DFT results

Q: What does MACE-MPA-0+D3(BJ) (machine-learned potential) give for As<sub>3</sub>Se<sub>2</sub>SCl<sub>3</sub> (R3)?
A: The volume is 25.5 Å³/atom.

Q: What does PET-MAD-S 1.6 (machine-learned potential) give for ordered Al<sub>0.75</sub>Ga<sub>0.25</sub>As (P-43m)?
A: The volume is 22.9 Å³/atom.